Relaxed structures from a DFT study of C on Se's site in MgZn7Se8 (F-43m)

They can include metastable forms and reference structures, such as a clean host or a free molecule. Learned potentials proposed many of the starting structures, and made any amorphous part.

A periodic cell (CMg4Se31Zn28, charge -1, atomic moments summing to 0.7 μB), relaxed in r2SCAN with forces of up to 0.19 eV/Å left:
64
Lattice="0 11.4043 0 -11.4043 0 0 0 0 11.4043" pbc="T T T"
Mg -11.395 0.009 0.01
Zn -8.535 2.869 0.02
Se -4.273 1.434 1.431
Se -1.429 4.29 1.432
Se -9.971 7.131 1.431
Se -1.464 9.941 1.448
Se -7.115 9.975 1.432
Se -9.93 1.474 1.479
Se -7.129 4.276 1.461
Se -4.236 7.168 1.465
Zn -8.533 -0.001 2.872
Zn -5.672 2.904 2.894
Zn -0.001 2.871 2.872
Zn -8.5 5.732 2.894
Zn -2.844 5.726 2.896
Zn -0.035 8.539 2.883
Zn -5.678 8.561 2.896
Zn -2.865 11.369 2.883
Se -1.424 1.429 4.279
Se -7.139 1.482 4.251
Se -9.922 4.264 4.251
Se -1.508 7.203 4.313
Se -4.201 9.896 4.313
Se -9.975 9.98 4.279
Se -4.287 4.365 4.369
Se -7.039 7.117 4.369
Zn -8.531 2.873 5.725
Zn -2.841 2.878 5.706
Mg -0.002 5.725 5.699
Zn -8.526 8.562 5.706
Mg -5.679 11.402 5.699
Zn -0.018 11.386 5.723
Zn -3.071 8.333 6.031
Zn -5.481 5.923 6.106
Se -9.972 1.432 7.137
C -4.234 7.17 7.147
Se -1.441 9.963 7.136
Se -4.226 1.467 7.173
Se -7.1 4.304 7.151
Se -1.46 4.268 7.158
Se -9.937 7.177 7.173
Se -7.136 9.944 7.158
Zn -3.098 5.881 8.173
Zn -5.523 8.306 8.172
Zn -5.681 2.873 8.582
Zn -0.019 2.874 8.558
Zn -8.531 5.723 8.582
Zn -0.03 8.55 8.574
Zn -8.531 11.385 8.558
Zn -2.854 11.374 8.574
Se -4.195 4.311 9.88
Se -1.502 7.098 9.9
Se -7.093 7.209 9.88
Se -4.306 9.903 9.9
Se -7.118 1.431 9.989
Se -1.46 1.463 9.953
Se -9.973 4.287 9.989
Se -9.941 9.944 9.953
Zn -2.87 2.885 11.379
Mg -5.678 5.726 11.361
Zn -0.04 5.725 11.373
Zn -8.519 8.534 11.379
Zn -2.859 8.544 11.365
Zn -5.679 11.364 11.373

A periodic cell (CMg4Se31Zn28, charge +1, atomic moments summing to 0.6 μB), relaxed in r2SCAN with forces of up to 0.14 eV/Å left:
64
Lattice="0 11.4043 0 -11.4043 0 0 0 0 11.4043" pbc="T T T"
Zn -5.722 0.012 0.022
Zn -8.568 2.878 0.026
Zn -8.589 8.553 0.017
Se -4.243 1.425 1.42
Se -7.139 4.305 1.45
Se -1.475 4.277 1.433
Se -9.993 7.11 1.384
Se -7.151 9.99 1.434
Se -1.47 9.954 1.411
Se -9.945 1.474 1.476
Se -4.236 7.18 1.496
Zn -6.011 2.545 2.547
Zn -2.682 5.883 2.849
Zn -11.312 8.659 2.761
Zn -8.572 0.013 2.878
Zn -0.038 2.838 2.852
Zn -8.59 5.714 2.879
Zn -5.733 8.573 2.867
Zn -2.858 11.321 2.89
Se -9.935 4.209 4.221
Se -1.233 7.265 4.183
Se -7.147 1.449 4.3
Se -1.494 1.443 4.28
Se -7.171 7.172 4.321
Se -4.217 9.839 4.281
Se -9.992 10.043 4.29
Se -3.821 4.951 4.914
Zn -8.594 2.858 5.727
Mg -11.349 5.705 5.688
Zn -3.039 8.105 5.655
Zn -8.645 8.575 5.716
Mg -5.601 11.386 5.694
Zn -0.122 11.351 5.731
Zn -2.717 2.859 5.876
Zn -5.877 5.945 5.993
C -3.824 6.353 6.319
Se -10.003 1.387 7.121
Se -1.572 9.842 7.059
Se -7.169 9.979 7.124
Se -4.244 1.495 7.176
Se -1.257 4.206 7.243
Se -7.183 4.294 7.188
Se -9.971 7.194 7.199
Zn -3.088 5.655 8.092
Zn -2.835 11.374 8.487
Zn -8.59 0.008 8.559
Zn -5.734 2.849 8.589
Zn -8.645 5.709 8.583
Zn -0.109 8.554 8.567
Zn -11.322 2.788 8.653
Zn -6.059 8.898 8.903
Se -4.22 4.281 9.839
Se -1.591 7.057 9.834
Se -1.478 1.425 9.938
Se -9.965 9.922 9.926
Se -7.157 1.43 9.998
Se -9.989 4.291 10.048
Se -7.174 7.122 9.978
Se -4.271 10.006 9.997
Zn -2.857 2.889 11.328
Zn -0.122 5.735 11.349
Mg -11.39 0.009 11.396
Mg -5.599 5.702 11.385
Zn -2.834 8.494 11.377

A periodic cell (CMg4Se31Zn28, charge +4), relaxed in r2SCAN with forces of up to 0.29 eV/Å left:
64
Lattice="0 11.4043 0 -11.4043 0 0 0 0 11.4043" pbc="T T T"
Zn -8.529 2.89 0.05
Zn -2.828 2.944 0.009
Mg -5.584 5.645 0.045
Mg -11.365 0.068 0.069
Zn -11.368 5.666 0.06
Zn -8.528 8.564 0.223
Zn -6 0.375 0.375
Zn -2.482 8.227 0.368
Se -9.889 1.492 1.495
Se -4.2 1.468 1.468
Se -7.109 4.269 1.466
Se -1.405 4.296 1.473
Se -9.999 7.137 1.477
Se -4.239 7.173 1.512
Se -7.061 9.986 1.519
Se -1.432 10.003 1.486
Zn -8.53 5.704 2.826
Zn -8.537 0.04 2.898
Zn -11.371 2.867 2.885
Zn -5.67 2.878 2.875
Zn -2.817 5.713 2.892
Zn -5.604 8.592 2.945
Zn -0.018 8.589 2.899
Zn -2.847 11.383 2.948
Se -9.87 4.252 4.241
Se -10.009 10.035 4.245
Se -7.113 1.475 4.255
Se -1.421 1.454 4.288
Se -4.239 4.303 4.307
Se -7.123 7.171 4.267
Se -1.431 7.16 4.297
Se -4.147 9.875 4.371
Zn -6.018 5.41 5.429
Zn -8.592 8.624 5.564
Zn -11.388 0.045 5.672
Mg -5.591 0.057 5.651
Zn -8.542 2.821 5.697
Zn -2.809 2.883 5.72
Mg -11.327 5.688 5.675
Zn -2.766 8.454 5.853
Se -10.036 1.506 7.117
Se -1.393 4.275 7.145
Se -7.275 10.123 7.058
Se -4.22 1.5 7.182
Se -7.12 4.24 7.18
Se -9.886 7.232 7.229
Se -1.348 9.989 7.161
C -3.637 7.282 7.42
Se -5.094 8.001 7.936
Zn -2.466 0.365 8.26
Zn -8.578 0.254 8.534
Zn -2.725 5.772 8.46
Zn -11.385 2.924 8.592
Zn -5.597 2.915 8.609
Zn -8.555 5.585 8.601
Zn -8.307 8.65 8.579
Zn -0.022 8.631 8.659
Se -4.136 4.344 9.885
Se -7.078 1.506 9.984
Se -1.405 1.515 10.009
Se -9.962 4.28 10.038
Se -7.139 7.139 10
Se -1.346 7.128 10.002
Se -9.835 9.991 9.994

A periodic cell (CMg4Se31Zn28, charge +3, atomic moments summing to 0.7 μB), relaxed in r2SCAN with forces of up to 0.14 eV/Å left:
64
Lattice="0 11.4043 0 -11.4043 0 0 0 0 11.4043" pbc="T T T"
Mg -11.311 0.055 0.046
Zn -2.861 2.948 0.014
Mg -5.551 5.687 0.031
Zn -8.525 2.909 0.055
Zn -11.394 5.672 0.061
Zn -8.593 8.517 0.262
Zn -6.025 0.371 0.376
Zn -2.464 8.251 0.369
Se -9.885 1.509 1.508
Se -4.228 1.474 1.474
Se -7.094 4.287 1.462
Se -1.432 4.296 1.481
Se -10.066 7.127 1.529
Se -4.214 7.194 1.529
Se -7.089 9.981 1.519
Se -1.423 10.042 1.483
Zn -8.555 5.694 2.814
Zn -2.858 0.001 2.949
Zn -8.523 0.055 2.91
Zn -11.387 2.881 2.887
Zn -5.687 2.893 2.891
Zn -2.816 5.726 2.926
Zn -0.036 8.612 2.913
Zn -5.616 8.603 2.954
Se -9.876 4.247 4.249
Se -7.163 7.174 4.235
Se -10.006 10.051 4.247
Se -7.101 1.475 4.284
Se -1.429 1.473 4.297
Se -4.267 4.322 4.324
Se -1.387 7.154 4.295
Se -4.127 9.879 4.361
Zn -5.969 5.504 5.527
Zn -8.57 8.671 5.588
Mg -5.55 0.048 5.676
Zn -11.385 0.057 5.678
Zn -8.557 2.817 5.707
Zn -2.804 2.928 5.73
Mg -11.267 5.73 5.719
Zn -2.725 8.437 5.849
Se -10.06 1.527 7.137
Se -1.372 4.301 7.15
Se -7.273 10.189 7.069
Se -4.208 1.535 7.193
Se -7.163 4.231 7.194
C -3.566 7.186 7.201
Se -1.328 10.001 7.163
Se -9.822 7.262 7.26
Se -5.295 7.417 7.299
Zn -2.464 0.367 8.252
Zn -2.728 5.834 8.434
Zn -8.594 0.257 8.526
Zn -5.607 2.946 8.623
Zn -0.037 2.909 8.61
Zn -8.576 5.586 8.674
Zn -11.368 8.638 8.657
Zn -8.006 8.658 8.652
Se -4.12 4.363 9.879
Se -7.087 1.518 9.986
Se -1.432 1.49 10.04
Se -1.338 7.153 10.002
Se -9.794 9.985 9.988
Se -10.013 4.247 10.053
Se -7.273 7.07 10.175

A periodic cell (CMg4Se31Zn28, charge +3, atomic moments summing to 0.6 μB), relaxed in r2SCAN with forces of up to 0.23 eV/Å left:
64
Lattice="0 11.4043 0 -11.4043 0 0 0 0 11.4043" pbc="T T T"
Zn -11.398 5.664 0.024
Mg -11.252 0.095 0.3
Se -4.24 1.446 1.378
Se -9.932 7.134 1.388
Se -7.054 9.969 1.363
Se -1.56 9.969 1.418
Se -1.28 4.145 1.468
Se -7.15 4.25 1.455
Se -4.185 7.123 1.491
Zn -8.211 0.314 2.467
C -10.232 0.783 2.451
Zn -0.321 8.239 2.503
Zn -5.599 2.884 2.805
Zn -2.764 5.616 2.843
Zn -8.598 5.667 2.844
Zn -11.311 2.555 2.868
Zn -5.655 8.519 2.863
Zn -2.965 11.392 2.874
Se -10.499 10.813 3.569
Se -7.085 1.523 4.189
Se -9.94 4.134 4.165
Se -7.137 7.097 4.241
Se -1.648 1.51 4.306
Se -4.27 4.315 4.266
Se -1.432 7.142 4.273
Se -4.254 9.903 4.269
Mg -5.67 0.013 5.696
Zn -8.512 2.872 5.674
Mg -11.372 5.617 5.674
Zn -5.675 5.701 5.703
Zn -2.867 8.534 5.732
Zn -2.964 2.941 5.8
Zn -0.323 0.272 5.889
Zn -8.222 8.192 6.046
Se -9.956 1.415 7.069
Se -7.115 4.279 7.114
Se -4.266 7.117 7.14
Se -4.225 1.437 7.227
Se -1.448 4.243 7.186
Se -10.001 7.155 7.194
Se -7.158 9.977 7.166
Se -1.414 9.96 7.152
Zn -0.005 2.817 8.529
Zn -5.67 2.868 8.548
Zn -8.537 5.706 8.531
Zn -5.669 8.563 8.548
Zn -2.776 0.025 8.638
Zn -2.836 5.695 8.578
Zn -8.623 11.369 8.554
Zn -0.001 8.592 8.661
Se -7.115 1.375 9.935
Se -9.984 4.278 9.941
Se -7.138 7.162 9.916
Se -1.303 1.43 10.047
Se -4.212 4.229 9.96
Se -1.406 7.107 10.01
Se -4.249 9.977 9.953
Se -9.962 10.024 10.056
Zn -8.191 3.177 11.029
Zn -8.515 8.567 11.337
Zn -5.619 0.01 11.369
Zn -2.777 2.858 11.376
Mg -5.653 5.728 11.397
Zn -2.902 8.51 11.357

A periodic cell (CMg4Se31Zn28, charge +2, atomic moments summing to 1.2 μB), relaxed in r2SCAN with forces of up to 0.14 eV/Å left:
64
Lattice="0 11.4043 0 -11.4043 0 0 0 0 11.4043" pbc="T T T"
Mg -5.689 5.72 0.045
Zn -0.013 5.668 0.114
Zn -5.742 11.403 0.113
Se -4.248 1.439 1.432
Se -9.971 7.161 1.43
Se -7.161 4.249 1.496
Se -1.362 4.15 1.48
Se -4.231 7.176 1.531
Se -7.253 10.046 1.477
Se -0.679 10.731 1.829
C -10.755 0.652 2.001
Zn -8.887 0.027 2.832
Zn -11.376 2.519 2.84
Zn -5.71 2.81 2.885
Zn -2.806 5.622 2.877
Zn -8.594 5.705 2.884
Zn -5.787 8.602 2.872
Zn -2.899 0.223 3.048
Zn -11.189 8.509 3.043
Se -7.285 1.423 4.136
Se -9.987 4.13 4.136
Se -1.463 7.209 4.188
Se -4.207 9.95 4.19
Se -4.302 4.276 4.282
Se -7.139 7.12 4.284
Se -1.457 1.492 4.51
Se -9.927 9.955 4.506
Mg -5.728 0.026 5.611
Mg -11.389 5.684 5.608
Zn -8.557 2.857 5.666
Zn -5.724 5.696 5.724
Zn -2.885 8.528 5.71
Zn -2.917 2.951 5.818
Zn -8.47 8.509 5.821
Zn -0.038 11.373 5.849
Se -9.961 1.449 7.137
Se -7.151 4.272 7.123
Se -4.285 7.126 7.144
Se -4.285 1.443 7.163
Se -1.453 4.342 7.164
Se -9.975 7.131 7.159
Se -1.484 9.935 7.182
Se -7.065 9.957 7.169
Zn -5.694 2.873 8.527
Zn -0.03 2.886 8.474
Zn -8.549 5.735 8.53
Zn -8.518 11.382 8.477
Zn -2.855 0.012 8.563
Zn -2.865 5.718 8.576
Zn -5.682 8.551 8.588
Zn -0.01 8.56 8.558
Se -1.461 1.518 9.906
Se -9.893 9.947 9.899
Se -7.116 1.403 9.985
Se -10.021 4.304 9.975
Se -4.26 4.26 9.962
Se -1.383 7.111 10.023
Se -7.148 7.155 9.964
Se -4.293 10.036 10.032
Mg -11.042 0.366 11.145
Zn -8.219 3.213 11.065
Zn -3.157 8.251 11.115
Zn -2.844 2.883 11.392
Zn -8.525 8.568 11.394

A periodic cell (CMg4Se31Zn28, charge +3, atomic moments summing to 0.6 μB), relaxed in r2SCAN with forces of up to 0.13 eV/Å left:
64
Lattice="0 11.4043 0 -11.4043 0 0 0 0 11.4043" pbc="T T T"
Zn -11.395 5.666 0.024
Mg -11.279 0.08 0.286
Se -4.237 1.449 1.382
Se -9.93 7.134 1.396
Se -7.045 9.971 1.361
Se -1.568 9.962 1.432
Se -7.156 4.239 1.457
Se -1.284 4.153 1.464
Se -4.194 7.105 1.49
C -10.199 0.795 2.439
Zn -8.163 0.325 2.478
Zn -0.34 8.214 2.497
Zn -5.595 2.887 2.807
Zn -2.767 5.602 2.848
Zn -8.594 5.661 2.847
Zn -11.312 2.575 2.869
Zn -5.655 8.516 2.86
Zn -2.972 11.392 2.885
Se -10.45 10.82 3.539
Se -7.064 1.523 4.202
Se -9.936 4.129 4.172
Se -7.144 7.102 4.235
Se -1.633 1.511 4.3
Se -4.276 4.319 4.275
Se -1.435 7.131 4.279
Se -4.261 9.901 4.272
Mg -5.662 0.007 5.705
Zn -8.506 2.867 5.674
Mg -11.374 5.608 5.674
Zn -5.676 5.706 5.707
Zn -2.873 8.531 5.729
Zn -2.961 2.94 5.795
Zn -0.335 0.287 5.906
Zn -8.245 8.195 6.032
Se -9.953 1.419 7.062
Se -7.114 4.275 7.118
Se -4.264 7.117 7.142
Se -1.418 9.96 7.148
Se -4.224 1.441 7.224
Se -1.447 4.24 7.188
Se -10.009 7.149 7.192
Se -7.169 9.974 7.156
Zn -0.002 2.818 8.528
Zn -5.667 2.87 8.549
Zn -8.529 5.708 8.529
Zn -5.677 8.564 8.549
Zn -8.623 11.37 8.546
Zn -2.778 0.029 8.64
Zn -2.831 5.697 8.583
Zn -0.006 8.591 8.655
Se -7.118 1.375 9.933
Se -9.981 4.284 9.934
Se -7.141 7.167 9.926
Se -1.31 1.435 10.046
Se -4.216 4.237 9.96
Se -1.406 7.111 10.016
Se -4.252 9.979 9.952
Se -9.964 10.028 10.051
Zn -8.196 3.173 11.023
Zn -8.522 8.575 11.341
Zn -5.612 0.017 11.367
Zn -2.784 2.866 11.373
Mg -5.662 5.719 11.399
Zn -2.917 8.505 11.363

A periodic cell (CMg8Se63Zn56, charge -2), relaxed in r2SCAN:
128
Lattice="-11.4043 0 11.4043 0 11.4043 11.4043 -11.4043 11.4043 0" pbc="T T T"
Zn -8.557 5.721 2.849
Zn -5.686 2.847 2.851
Zn -11.4 8.608 2.859
Zn -14.201 11.41 2.857
Se -9.954 10.024 4.235
Se -12.788 12.852 4.24
Se -4.269 4.274 4.278
Se -7.13 7.136 4.276
Zn -8.557 2.848 5.722
Mg -11.406 5.704 5.71
Zn -5.71 5.698 5.696
Zn -14.252 8.555 5.699
Zn -8.59 8.589 5.669
Mg -17.1 11.397 5.709
Zn -11.408 11.4 5.653
Zn -14.223 14.224 5.67
Se -7.129 4.275 7.137
Se -4.281 7.125 7.127
Se -12.827 9.977 7.128
Se -9.977 12.831 7.115
Se -9.934 7.157 7.163
Se -7.163 9.94 7.155
Se -15.65 12.872 7.163
Se -12.868 15.645 7.156
Zn -11.407 8.543 8.546
Zn -14.264 11.401 8.547
Zn -8.558 11.408 8.535
Zn -11.403 14.25 8.537
Zn -11.398 2.858 8.615
Zn -14.251 5.698 8.559
Zn -8.587 5.668 8.593
Zn -2.854 5.699 8.554
Zn -17.11 8.555 8.558
Zn -5.709 8.554 8.555
Zn -19.95 11.412 8.612
Zn -17.144 14.223 8.59
Se -7.161 7.153 9.946
Se -9.941 9.94 9.943
Se -12.865 12.863 9.946
Se -15.654 15.645 9.944
Se -9.948 4.231 10.031
Se -12.825 7.122 9.986
Se -15.683 9.978 9.984
Se -4.274 9.973 9.977
Se -7.126 12.826 9.975
Se -18.573 12.855 10.027
Se -9.98 15.681 9.975
Se -12.835 18.533 9.978
Zn -14.195 2.859 11.414
Zn -11.408 5.647 11.406
Mg -17.099 5.704 11.403
Zn -14.264 8.544 11.404
Zn -8.559 8.534 11.409
Zn -19.949 8.61 11.41
Zn -17.159 11.402 11.402
Mg -11.408 11.396 11.402
Zn -5.688 11.409 11.408
Zn -14.274 14.251 11.409
Zn -8.551 14.258 11.4
Mg -17.138 17.071 11.421
Zn -11.401 17.122 11.408
Zn -14.231 19.985 11.422
Mg -22.584 11.62 11.629
Zn -20.269 13.959 11.745
Se -9.977 7.112 12.834
Se -7.126 9.974 12.829
C -21.401 12.818 12.819
Se -15.696 12.831 12.833
Se -4.263 12.829 12.831
Se -18.609 15.606 12.832
Se -12.834 15.682 12.829
Se -9.979 18.545 12.83
Se -15.652 18.56 12.846
Se -12.826 21.385 12.828
Se -12.782 4.231 12.866
Se -15.648 7.158 12.876
Se -12.867 9.942 12.87
Se -18.575 10.024 12.858
Se -9.947 12.861 12.864
Se -7.161 15.646 12.868
Zn -20.264 11.738 13.953
Zn -22.483 13.947 13.959
Zn -14.22 5.669 14.225
Zn -17.141 8.59 14.221
Zn -11.402 8.535 14.253
Zn -14.276 11.409 14.253
Zn -8.551 11.4 14.261
Zn -17.171 14.258 14.261
Zn -11.411 14.26 14.261
Zn -19.957 17.046 14.261
Zn -14.267 17.116 14.261
Zn -17.1 19.947 14.258
Se -15.655 9.941 15.648
Se -18.607 12.828 15.608
Se -21.384 15.605 15.609
Se -12.857 18.567 15.642
Se -15.641 21.351 15.638
Se -12.865 7.154 15.651
Se -9.982 9.973 15.685
Se -12.835 12.826 15.685
Se -7.159 12.862 15.653
Se -9.942 15.646 15.65
Se -15.686 15.673 15.676
Se -18.538 18.526 15.676
Zn -19.954 14.259 17.045
Zn -14.257 8.554 17.103
Mg -17.138 11.419 17.076
Zn -11.403 11.409 17.125
Zn -14.267 14.26 17.118
Mg -22.792 17.073 17.078
Zn -17.11 17.104 17.105
Zn -19.956 19.949 17.116
Se -12.835 9.974 18.538
Se -9.979 12.828 18.55
Se -18.538 15.673 18.529
Se -15.679 18.529 18.535
Se -15.651 12.844 18.564
Se -12.858 15.635 18.575
Se -21.368 18.562 18.565
Se -18.574 21.352 18.574
Zn -17.097 14.259 19.948
Zn -19.954 17.116 19.948
Zn -14.229 11.424 19.989
Zn -22.795 19.985 19.986
Se -12.821 12.822 21.394
Se -15.639 15.635 21.357
Se -18.572 18.567 21.357
Se -21.385 21.386 21.388

A periodic cell (CMg8Se63Zn56), relaxed in r2SCAN with forces of up to 0.10 eV/Å left:
128
Lattice="-11.4043 0 11.4043 0 11.4043 11.4043 -11.4043 11.4043 0" pbc="T T T"
Zn -5.695 2.855 2.85
Zn -8.549 5.711 2.851
Zn -11.393 8.58 2.873
Zn -14.239 11.409 2.866
Se -9.945 10.02 4.233
Se -12.8 12.848 4.237
Se -4.269 4.279 4.276
Se -7.125 7.132 4.28
Zn -8.549 2.855 5.707
Zn -2.83 2.853 5.683
Mg -11.398 5.7 5.711
Zn -5.699 5.707 5.703
Zn -14.252 8.556 5.701
Zn -8.557 8.582 5.682
Mg -17.104 11.406 5.708
Zn -11.407 11.398 5.656
Se -7.126 4.282 7.131
Se -4.268 7.137 7.131
Se -12.829 9.979 7.123
Se -9.983 12.824 7.115
Se -9.934 7.162 7.162
Se -7.156 9.953 7.161
Se -15.648 12.875 7.163
Se -12.853 15.652 7.16
Zn -11.4 8.553 8.546
Zn -14.257 11.41 8.547
Zn -8.554 11.41 8.548
Zn -11.4 14.253 8.549
Zn -11.388 2.866 8.596
Zn -5.72 2.86 8.576
Zn -14.248 5.701 8.558
Zn -8.557 5.686 8.582
Zn -2.835 5.722 8.551
Zn -17.11 8.561 8.557
Zn -5.692 8.57 8.553
Zn -19.951 11.424 8.587
Zn -8.56 17.11 8.551
Se -7.152 7.171 9.944
Se -9.943 9.947 9.941
Se -12.859 12.862 9.945
Se -15.631 15.657 9.941
Se -9.938 4.235 10.029
Se -12.825 7.126 9.98
Se -15.684 9.981 9.98
Se -4.259 9.993 9.99
Se -7.129 12.831 9.979
Se -18.567 12.863 10.02
Se -9.975 15.677 9.979
Se -12.812 18.554 9.992
Zn -14.231 2.861 11.405
Mg -17.1 5.704 11.404
Zn -11.404 5.665 11.393
Mg -5.714 5.687 11.392
Zn -19.948 8.582 11.415
Zn -14.257 8.552 11.406
Zn -8.554 8.556 11.402
Zn -2.803 8.61 11.415
Zn -17.143 11.406 11.397
Mg -11.4 11.405 11.403
Zn -5.698 11.416 11.412
Zn -14.253 14.256 11.403
Zn -8.548 14.26 11.408
Zn -11.393 17.114 11.412
Zn -20.182 14.018 11.646
Mg -22.58 11.67 11.682
Se -12.795 4.237 12.848
Se -9.982 7.126 12.822
Se -7.13 9.981 12.83
Se -15.684 12.828 12.824
Se -4.269 12.832 12.832
Se -18.613 15.599 12.836
Se -12.826 15.68 12.831
Se -9.974 18.54 12.836
Se -15.647 7.162 12.872
Se -12.862 9.948 12.86
Se -18.568 10.017 12.857
Se -9.942 12.866 12.863
Se -7.157 15.649 12.865
Se -15.635 18.578 12.851
Se -12.781 21.429 12.863
C -21.218 12.985 12.984
Zn -20.182 11.629 14.003
Zn -22.639 13.984 13.972
Zn -8.571 5.675 14.234
Zn -11.401 8.558 14.248
Zn -5.704 8.555 14.247
Zn -17.13 14.25 14.242
Zn -14.252 17.112 14.25
Zn -14.23 5.686 14.251
Zn -17.124 8.577 14.258
Zn -14.254 11.41 14.251
Zn -8.548 11.414 14.256
Zn -11.397 14.261 14.257
Se -21.378 15.553 15.544
Se -12.856 7.166 15.649
Se -15.639 9.949 15.65
Se -18.618 12.846 15.585
Se -7.156 12.866 15.649
Se -9.939 15.649 15.648
Se -12.861 18.563 15.648
Se -15.65 21.342 15.645
Se -9.975 9.982 15.677
Se -12.827 12.834 15.679
Se -15.69 15.67 15.673
Se -18.55 18.515 15.668
Mg -11.399 5.666 17.064
Zn -14.246 8.566 17.115
Zn -8.561 8.559 17.11
Mg -17.126 11.409 17.079
Zn -11.393 11.419 17.109
Zn -19.973 14.244 17.069
Zn -14.252 14.252 17.116
Zn -17.109 17.108 17.101
Se -12.815 9.995 18.548
Se -9.974 12.837 18.542
Se -18.545 15.669 18.512
Se -15.685 18.527 18.533
Se -15.637 12.846 18.573
Se -12.858 15.638 18.577
Se -21.366 18.572 18.57
Se -18.576 21.352 18.575
Zn -14.205 11.427 20.008
Zn -17.102 14.249 19.953
Zn -22.794 20.02 20.008
Se -15.645 15.641 21.344
Se -18.571 18.569 21.349
Se -12.772 12.846 21.441
Se -21.363 21.45 21.453

A periodic cell (CMg8Se63Zn56, charge +2, atomic moments summing to 1.2 μB), relaxed in r2SCAN:
128
Lattice="-11.4043 0 11.4043 0 11.4043 11.4043 -11.4043 11.4043 0" pbc="T T T"
Zn -2.829 2.821 0.019
Mg -5.69 5.676 0.015
Mg -11.304 11.457 0.338
C -10.354 12.035 2.4
Zn -2.783 5.632 2.867
Zn -11.336 13.891 2.882
Se -10.422 10.648 3.662
Se -7.133 7.118 4.228
Se -4.319 4.287 4.26
Se -13.058 12.853 4.318
Zn -5.698 5.699 5.697
Zn -2.819 8.524 5.723
Mg -11.38 17.037 5.689
Zn -2.972 2.919 5.764
Zn -11.636 11.623 5.842
Zn -8.223 8.219 6.027
Se -7.13 4.27 7.13
Se -4.287 7.124 7.126
Se -12.821 9.944 7.135
Se -9.982 12.84 7.123
Se -9.988 7.135 7.175
Se -7.162 9.996 7.161
Se -15.667 12.828 7.193
Se -12.882 15.639 7.169
Zn -5.679 2.862 8.54
Zn -8.55 5.69 8.557
Zn -2.855 5.704 8.556
Zn -11.416 8.547 8.619
Zn -5.696 8.559 8.551
Zn -14.238 11.393 8.578
Zn -8.603 11.406 8.59
Zn -2.785 11.396 8.619
Zn -5.684 14.229 8.573
Zn -11.423 14.269 8.576
Zn -8.551 17.101 8.561
Zn -11.402 19.973 8.606
Se -7.159 7.149 9.938
Se -10.005 4.264 9.971
Se -12.82 7.078 10.008
Se -15.645 9.937 9.974
Se -9.943 9.92 9.968
Se -4.317 9.993 9.957
Se -18.501 12.768 9.958
Se -12.846 12.846 9.957
Se -7.155 12.822 9.975
Se -15.646 15.64 9.953
Se -9.983 15.677 9.984
Se -12.846 18.524 9.988
Zn -8.205 3.154 11.051
Zn -2.963 8.502 11.334
Zn -14.237 8.52 11.429
Zn -8.538 8.531 11.423
Zn -17.007 11.391 11.395
Mg -11.401 11.387 11.43
Zn -5.745 11.396 11.408
Zn -8.575 14.244 11.411
Zn -14.225 14.262 11.395
Mg -17.097 17.105 11.411
Zn -11.419 17.091 11.397
Zn -11.424 5.665 11.478
Se -9.978 7.105 12.839
Se -7.131 9.95 12.847
Se -18.476 9.975 12.793
Se -15.626 12.819 12.827
Se -4.333 12.833 12.822
Se -12.816 15.668 12.843
Se -9.988 18.552 12.822
Se -13.063 21.365 12.78
Se -12.726 4.111 12.894
Se -15.61 7.106 12.884
Se -12.851 9.915 12.877
Se -9.938 12.84 12.878
Se -18.56 15.619 12.891
Se -7.191 15.651 12.862
Se -15.662 18.532 12.893
Zn -19.689 11.65 14.01
Zn -11.64 19.878 14.006
Zn -16.988 14.272 14.246
Zn -8.609 17.07 14.247
Zn -8.607 5.674 14.271
Zn -11.392 8.536 14.279
Zn -17.032 8.552 14.261
Zn -14.219 11.385 14.268
Zn -8.55 11.382 14.272
Zn -3.014 11.368 14.273
Zn -11.401 14.222 14.258
Zn -5.75 14.251 14.255
Zn -14.226 17.099 14.263
Zn -17.149 19.902 14.274
Se -18.492 12.911 15.636
Se -21.38 15.505 15.577
Se -12.837 7.121 15.662
Se -15.611 9.926 15.662
Se -9.968 9.95 15.698
Se -12.818 12.81 15.695
Se -7.163 12.841 15.664
Se -9.945 15.615 15.658
Se -15.635 15.686 15.707
Se -18.567 18.468 15.701
Se -12.836 18.59 15.66
Se -15.724 21.298 15.693
Mg -17.046 11.407 17.101
Zn -11.398 11.373 17.111
Zn -14.234 14.23 17.132
Zn -8.545 14.229 17.116
Zn -19.942 14.278 17.106
Zn -17.1 17.087 17.126
Mg -11.415 17.059 17.09
Zn -19.976 19.915 17.131
Zn -14.283 19.948 17.113
Mg -17.151 22.785 17.15
Se -9.977 12.805 18.538
Se -12.817 9.964 18.56
Se -15.606 12.84 18.609
Se -12.848 15.621 18.595
Se -18.52 15.656 18.551
Se -21.376 18.54 18.595
Se -15.669 18.506 18.55
Se -18.595 21.308 18.603
Zn -8.605 11.358 19.959
Zn -11.425 14.179 19.966
Zn -14.253 17.075 19.977
Zn -17.104 19.93 19.969
Se -15.628 15.613 21.375
Se -18.557 18.545 21.371
Se -12.757 12.802 21.479
Se -21.392 21.416 21.467
Zn -19.956 19.957 22.775
